First-principles data

amorphous In-Ga-Zn oxide (In:Ga:Zn = 1:1:4), Zn atom (neighbours O at 1.88, 1.91 and 1.93 Å; nearest metal Zn at 2.87 Å; 2.27 Å from the defect) at an O vacancy (charge +1; the missing O was bonded to 4 Zn; nearest metals Zn at 1.9 Å, Zn at 2.1 Å, Zn at 2.3 Å, Zn at 3.1 Å and In at 3.5 Å); r2SCAN meta-GGA (remark: a learned potential made the glass; this form is never the stable one in HSE06); integrated s spin density within the atom's PAW sphere: 0.002 electrons; on-site p spin magnetisation within the PAW radius: 0.008 electrons; net spin of d character in the atom's projector augmented-wave sphere: 0.014 electrons
amorphous InGaZnO4, Ga atom (neighbours O at 1.78, 1.85 and 1.89 Å; nearest metal Ga at 3.00 Å; 1.9 Å from the defect) with the most spin in its sphere at an O vacancy (charge +1; the missing O was bonded to 1 In, 1 Ga and 2 Zn; nearest metals Ga at 1.9 Å, Zn at 2.2 Å, Zn at 2.3 Å, In at 2.5 Å and Zn at 3.3 Å); HSE06 on r2SCAN geometries (remark: a learned potential made the glass; it may ionize in a larger cell; this form is never the stable one in HSE06); integrated s spin density within the atom's PAW sphere: 0.086 electrons; on-site p spin magnetisation within the PAW radius: 0.094 electrons; net spin of d character in the atom's projector augmented-wave sphere: 0.011 electrons
a-InGaZnO (In:Ga:Zn = 1:2:1), Ga atom (neighbours O at 1.87, 1.88, 1.90 and 2.02 Å; nearest metal Zn at 2.83 Å; 1.85 Å from the defect) at an O vacancy holding one H (charge 0; as H on metal; the missing O was bonded to 1 In and 2 Ga; nearest metals In at 1.7 Å, Ga at 1.8 Å, In at 2.7 Å, Ga at 2.8 Å and Ga at 3.3 Å); r2SCAN meta-GGA (remark: a learned potential made the glass; it may ionize in a larger cell; this form is never the stable one in HSE06); integrated s spin density within the atom's PAW sphere: 0.044 electrons; on-site p spin magnetisation within the PAW radius: 0.041 electrons; net spin of d character in the atom's projector augmented-wave sphere: 0.012 electrons
a-GaZnO (Ga:Zn = 2:1), Ga atom (neighbours O at 1.86, 1.89, 1.95, 1.95 and 1.99 Å; nearest metal Ga at 2.81 Å; 4.81 Å from the defect) at an O vacancy (charge +1; the missing O was bonded to 2 Ga and 1 Zn; nearest metals Zn at 1.9 Å, Ga at 2.1 Å, Ga at 2.3 Å, Ga at 3.5 Å and Zn at 3.8 Å); LAK on r2SCAN geometries (remark: a learned potential made the glass; this form is never the stable one in HSE06); integrated s spin density within the atom's PAW sphere: 0.002 electrons; on-site p spin magnetisation within the PAW radius: 0.003 electrons; net spin of d character in the atom's projector augmented-wave sphere: 0.001 electrons
amorphous Ga-Zn oxide (Ga:Zn = 1:5), Zn atom (neighbours O at 1.82, 1.87 and 2.02 Å; nearest metal Ga at 2.86 Å; 2.08 Å from the defect) at an O vacancy holding one H (charge 0; as H on metal; the missing O was bonded to 1 Ga and 3 Zn; nearest metals Ga at 1.7 Å, Zn at 2.1 Å, Zn at 2.1 Å, Zn at 2.5 Å and Ga at 3.2 Å); r2SCAN meta-GGA (remark: a learned potential made the glass; this form is never the stable one in HSE06); integrated s spin density within the atom's PAW sphere: -0.002 electrons; on-site p spin magnetisation within the PAW radius: 0.009 electrons; net spin of d character in the atom's projector augmented-wave sphere: 0.014 electrons
a-InGaZnO (In:Ga:Zn = 10:1:1), In atom (neighbours O at 2.19, 2.20, 2.21, 2.22, 2.24 and 2.33 Å; nearest metal Zn at 3.02 Å; 4.65 Å from the defect) at an O vacancy (charge +1; the missing O was bonded to 3 In and 1 Zn; nearest metals In at 2.2 Å, In at 2.2 Å, Zn at 2.7 Å, In at 2.8 Å and Zn at 3.7 Å); r2SCAN meta-GGA (remark: a learned potential made the glass; this form is never the stable one in HSE06); integrated s spin density within the atom's PAW sphere: 0.004 electrons; on-site p spin magnetisation within the PAW radius: 0.004 electrons; net spin of d character in the atom's projector augmented-wave sphere: 0.002 electrons
amorphous In-Ga-Zn oxide (In:Ga:Zn = 1:4:1), H atom (neighbours Ga at 2.20 Å (which has 3 O); nearest O at 2.68 and 2.76 Å; H at 0.771 Å) at an O vacancy holding two H (charge +1; as H2; the missing O was bonded to 3 Ga; nearest metals Ga at 1.9 Å, Ga at 2.4 Å, Ga at 2.8 Å, Ga at 3.0 Å and Ga at 3.2 Å); HSE06 on r2SCAN geometries (remark: a learned potential made the glass; this form is never the stable one in HSE06); integrated s spin density within the atom's PAW sphere: -0.012 electrons
a-Ga<sub>2</sub>O<sub>3</sub>, Ga atom (neighbours O at 1.84, 1.85, 1.86 and 1.95 Å; nearest metal Ga at 2.95 Å; 2.09 Å from the defect) at an O vacancy (charge +1; the missing O was bonded to 4 Ga; nearest metals Ga at 1.7 Å, Ga at 2.1 Å, Ga at 2.2 Å, Ga at 2.3 Å and Ga at 3.3 Å); HSE06 on r2SCAN geometries (remark: a learned potential made the glass; this form is never the stable one in HSE06); integrated s spin density within the atom's PAW sphere: 0.006 electrons; on-site p spin magnetisation within the PAW radius: 0.011 electrons; net spin of d character in the atom's projector augmented-wave sphere: 0.009 electrons
amorphous Ga-Zn oxide (Ga:Zn = 1:1), Ga atom (neighbours O at 1.81, 1.83, 1.87 and 1.90 Å; nearest metal Zn at 3.05 Å; 4.19 Å from the defect) at an O vacancy (charge +1; the missing O was bonded to 2 Ga and 1 Zn; nearest metals Ga at 1.6 Å, Zn at 2.6 Å, Ga at 2.7 Å, Ga at 3.1 Å and Zn at 3.2 Å); LAK on r2SCAN geometries (remark: a learned potential made the glass; this form is never the stable one in HSE06); integrated s spin density within the atom's PAW sphere: 0.005 electrons; on-site p spin magnetisation within the PAW radius: 0.006 electrons; net spin of d character in the atom's projector augmented-wave sphere: 0.002 electrons
a-InGaZnO (In:Ga:Zn = 5:1:6), In atom (neighbours O at 2.18, 2.19, 2.21, 2.24 and 2.26 Å; nearest metal Zn at 3.16 Å; 4.48 Å from the defect) at interstitial H (charge 0; as H on metal; nearest metals Zn at 1.8 Å, Zn at 1.8 Å, Zn at 1.8 Å, In at 2.9 Å and Zn at 3.3 Å); HSE06 on r2SCAN geometries (remark: a learned potential made the glass; the structure isn't a minimum in HSE06; this form is never the stable one in HSE06); integrated s spin density within the atom's PAW sphere: -0.003 electrons; on-site p spin magnetisation within the PAW radius: 0.000 electrons; net spin of d character in the atom's projector augmented-wave sphere: 0.001 electrons
a-InGaZnO (In:Ga:Zn = 2:3:1), Ga atom (neighbours O at 1.87, 1.89 and 1.91 Å; nearest metal Ga at 3.12 Å; 1.83 Å from the defect) with the most spin in its sphere at an O vacancy (charge +1; the missing O was bonded to 2 In and 2 Ga; nearest metals Ga at 1.8 Å, Ga at 2.1 Å, In at 2.2 Å, In at 2.5 Å and Zn at 3.3 Å); HSE06 on r2SCAN geometries (remark: a learned potential made the glass; this form is never the stable one in HSE06); integrated s spin density within the atom's PAW sphere: 0.117 electrons; on-site p spin magnetisation within the PAW radius: 0.086 electrons; net spin of d character in the atom's projector augmented-wave sphere: 0.006 electrons
amorphous In-Ga-Zn oxide (In:Ga:Zn = 3:1:1), O atom (neighbours Ga at 1.92 Å (which has 3 O), Zn at 1.95 Å (4 O), In at 2.06 Å (4 O), In at 2.31 Å (5 O); 2.47 Å from the defect) at an O vacancy (charge +1; the missing O was bonded to 2 In, 1 Ga and 1 Zn; nearest metals Ga at 1.6 Å, In at 2.2 Å, In at 2.3 Å, Zn at 2.6 Å and Ga at 3.2 Å); LAK on r2SCAN geometries (remark: a learned potential made the glass; the structure isn't a minimum in HSE06; it may ionize in a larger cell; this form is never the stable one in HSE06); integrated s spin density within the atom's PAW sphere: 0.009 electrons; on-site p spin magnetisation within the PAW radius: 0.063 electrons
a-InZnO (In:Zn = 1:5), O atom (neighbours Zn at 1.97 Å (which has 4 O), Zn at 2.04 Å (4 O), In at 2.11 Å (5 O), Zn at 2.18 Å (4 O); H at 2.18 Å; 2.18 Å from the defect) at interstitial H (charge 0; as H on metal; nearest metals Zn at 1.6 Å, Zn at 1.8 Å, In at 2.7 Å, Zn at 2.9 Å and Zn at 2.9 Å); LAK on r2SCAN geometries (remark: a learned potential made the glass; the structure isn't a minimum in HSE06; this form is never the stable one in HSE06); integrated s spin density within the atom's PAW sphere: 0.006 electrons; on-site p spin magnetisation within the PAW radius: 0.126 electrons
a-InGaZnO (In:Ga:Zn = 1:3:6), In atom (neighbours O at 2.08, 2.10, 2.19, 2.23, 2.25 and 2.30 Å; nearest metal Ga at 3.02 Å; 5.0 Å from the defect) at an O vacancy (charge +1; the missing O was bonded to 1 Ga and 2 Zn; nearest metals Zn at 1.7 Å, Ga at 1.7 Å, Zn at 2.3 Å, Zn at 2.6 Å and Ga at 3.3 Å); r2SCAN meta-GGA (remark: a learned potential made the glass; this form is never the stable one in HSE06); integrated s spin density within the atom's PAW sphere: 0.001 electrons; on-site p spin magnetisation within the PAW radius: 0.001 electrons; net spin of d character in the atom's projector augmented-wave sphere: 0.000 electrons
a-InGaO (In:Ga = 1:2), In atom (neighbours O at 2.11, 2.15, 2.21, 2.23, 2.24 and 2.26 Å; nearest metal Ga at 2.96 Å; 4.46 Å from the defect) at an O vacancy holding two H (charge +1; as H2; the missing O was bonded to 4 Ga; nearest metals Ga at 1.9 Å, Ga at 2.2 Å, Ga at 2.3 Å, Ga at 2.3 Å and Ga at 3.3 Å); HSE06 on r2SCAN geometries (remark: a learned potential made the glass; this form is never the stable one in HSE06); integrated s spin density within the atom's PAW sphere: 0.001 electrons; on-site p spin magnetisation within the PAW radius: 0.001 electrons; net spin of d character in the atom's projector augmented-wave sphere: 0.001 electrons
a-InGaZnO (In:Ga:Zn = 2:1:1), H atom (neighbours Zn at 1.63 Å (which has 3 O), In at 2.09 Å (5 O); nearest O at 2.24 and 2.50 Å; H at 1.94 Å) with the most spin in its sphere at an O vacancy holding two H (charge +1; as two H on metals; the missing O was bonded to 1 In, 1 Ga and 1 Zn; nearest metals Zn at 1.7 Å, Ga at 2.0 Å, In at 2.3 Å, Ga at 2.8 Å and Zn at 3.6 Å); LAK on r2SCAN geometries (remark: a learned potential made the glass; the structure isn't a minimum in HSE06; this form is never the stable one in HSE06); integrated s spin density within the atom's PAW sphere: 0.166 electrons
a-InGaZnO (In:Ga:Zn = 4:1:1), O atom (neighbours In at 2.10 Å (which has 4 O), In at 2.12 Å (4 O), In at 2.27 Å (6 O), In at 2.36 Å (6 O); 2.73 Å from the defect) at an O vacancy (charge +1; the missing O was bonded to 4 In; nearest metals In at 1.8 Å, In at 2.1 Å, In at 2.2 Å, In at 2.6 Å and In at 3.6 Å); r2SCAN meta-GGA (remark: a learned potential made the glass; this form is never the stable one in HSE06); integrated s spin density within the atom's PAW sphere: 0.007 electrons; on-site p spin magnetisation within the PAW radius: 0.064 electrons
a-InZnO (In:Zn = 1:1), O atom (neighbours Zn at 1.93 Å (which has 4 O), Zn at 1.96 Å (4 O), In at 2.06 Å (5 O), Zn at 2.23 Å (4 O); 2.31 Å from the defect) at interstitial H (charge 0; as H on metal; nearest metals Zn at 1.7 Å, Zn at 1.9 Å, Zn at 2.5 Å, Zn at 3.1 Å and Zn at 3.1 Å); r2SCAN meta-GGA (remark: a learned potential made the glass; the structure isn't a minimum in HSE06; this form is never the stable one in HSE06); integrated s spin density within the atom's PAW sphere: 0.006 electrons; on-site p spin magnetisation within the PAW radius: 0.076 electrons
a-InGaO (In:Ga = 2:1), O atom (neighbours In at 2.07 Å (which has 6 O), In at 2.20 Å (6 O), In at 2.24 Å (6 O), In at 2.42 Å (5 O); 2.53 Å from the defect) at an O vacancy (charge +1; the missing O was bonded to 2 In and 1 Ga; nearest metals Ga at 1.9 Å, In at 2.0 Å, In at 2.7 Å, In at 3.3 Å and In at 3.5 Å); LAK on r2SCAN geometries (remark: a learned potential made the glass; it may ionize in a larger cell; this form is never the stable one in HSE06); integrated s spin density within the atom's PAW sphere: 0.006 electrons; on-site p spin magnetisation within the PAW radius: 0.046 electrons
a-InGaZnO (In:Ga:Zn = 2:1:3), In atom (neighbours O at 2.10, 2.15, 2.16, 2.24, 2.25 and 2.61 Å; nearest metal Zn at 3.07 Å; 4.89 Å from the defect) at an O vacancy (charge +1; the missing O was bonded to 1 In and 2 Zn; nearest metals In at 1.4 Å, Zn at 2.5 Å, Zn at 2.8 Å, In at 3.0 Å and Zn at 3.2 Å); LAK on r2SCAN geometries (remark: a learned potential made the glass; this form is never the stable one in HSE06); integrated s spin density within the atom's PAW sphere: 0.002 electrons; on-site p spin magnetisation within the PAW radius: 0.001 electrons; net spin of d character in the atom's projector augmented-wave sphere: 0.000 electrons
a-InGaZnO (In:Ga:Zn = 2:2:1), H atom (neighbours In at 2.27 Å (which has 4 O), In at 2.35 Å (6 O); nearest O at 2.10 and 2.27 Å) with the most spin in its sphere at interstitial H (charge 0; as H on metal; nearest metals In at 2.3 Å, Ga at 2.3 Å, In at 2.4 Å, Ga at 2.4 Å and Ga at 2.9 Å); r2SCAN meta-GGA (remark: a learned potential made the glass; this form is never the stable one in HSE06); integrated s spin density within the atom's PAW sphere: 0.304 electrons
amorphous In-Ga-Zn oxide (In:Ga:Zn = 1:1:2), In atom (neighbours O at 2.01, 2.11, 2.20, 2.25 and 2.26 Å; nearest metal Zn at 2.96 Å; 2.32 Å from the defect) at an O vacancy (charge +1; the missing O was bonded to 1 In, 1 Ga and 2 Zn; nearest metals Zn at 1.7 Å, Zn at 2.0 Å, In at 2.3 Å, Ga at 2.9 Å and Ga at 3.7 Å); r2SCAN meta-GGA (remark: a learned potential made the glass; this form is never the stable one in HSE06); integrated s spin density within the atom's PAW sphere: 0.003 electrons; on-site p spin magnetisation within the PAW radius: 0.008 electrons; net spin of d character in the atom's projector augmented-wave sphere: 0.007 electrons
a-InGaZnO (In:Ga:Zn = 2:1:2), O atom (neighbours Ga at 1.81 Å (which has 5 O), Ga at 1.83 Å (3 O), Zn at 2.04 Å (5 O); 2.73 Å from the defect) at an O vacancy (charge +1; the missing O was bonded to 1 In and 2 Ga; nearest metals Ga at 1.6 Å, Ga at 2.0 Å, In at 2.5 Å, Zn at 3.4 Å and Zn at 3.5 Å); r2SCAN meta-GGA (remark: a learned potential made the glass; the structure isn't a minimum in HSE06; it may ionize in a larger cell; this form is never the stable one in HSE06); integrated s spin density within the atom's PAW sphere: 0.006 electrons; on-site p spin magnetisation within the PAW radius: 0.049 electrons
a-InGaZnO (In:Ga:Zn = 1:3:2), In atom (neighbours O at 2.06, 2.07, 2.11 and 2.20 Å; nearest metal Zn at 3.11 Å; 2.26 Å from the defect) at an O vacancy (charge +1; the missing O was bonded to 2 In and 1 Ga; nearest metals In at 1.6 Å, In at 2.3 Å, Ga at 2.8 Å, Zn at 3.3 Å and Ga at 3.4 Å); HSE06 on r2SCAN geometries (remark: a learned potential made the glass; this form is never the stable one in HSE06); integrated s spin density within the atom's PAW sphere: 0.016 electrons; on-site p spin magnetisation within the PAW radius: 0.026 electrons; net spin of d character in the atom's projector augmented-wave sphere: 0.009 electrons
a-InZnO (In:Zn = 1:3), Zn atom (neighbours O at 1.91, 1.91 and 1.92 Å; H at 1.80 Å; nearest metal Zn at 2.84 Å; 1.8 Å from the defect) at an O vacancy holding two H (charge +1; as two H on metals; the missing O was bonded to 1 In and 3 Zn; nearest metals In at 1.9 Å, Zn at 2.1 Å, Zn at 2.2 Å, Zn at 2.4 Å and In at 3.3 Å); HSE06 on r2SCAN geometries (remark: a learned potential made the glass; the structure isn't a minimum in HSE06; this form is never the stable one in HSE06); integrated s spin density within the atom's PAW sphere: -0.008 electrons; on-site p spin magnetisation within the PAW radius: 0.014 electrons; net spin of d character in the atom's projector augmented-wave sphere: 0.037 electrons
a-InGaZnO (In:Ga:Zn = 4:2:3), Ga atom (neighbours O at 1.81, 1.86 and 1.92 Å; nearest metal In at 2.92 Å; 1.68 Å from the defect) with the most spin in its sphere at an O vacancy (charge +1; the missing O was bonded to 1 In, 1 Ga and 1 Zn; nearest metals Ga at 1.7 Å, Zn at 1.9 Å, In at 2.1 Å, In at 3.2 Å and Ga at 3.3 Å); r2SCAN meta-GGA (remark: a learned potential made the glass; this form is never the stable one in HSE06); integrated s spin density within the atom's PAW sphere: 0.114 electrons; on-site p spin magnetisation within the PAW radius: 0.113 electrons; net spin of d character in the atom's projector augmented-wave sphere: 0.003 electrons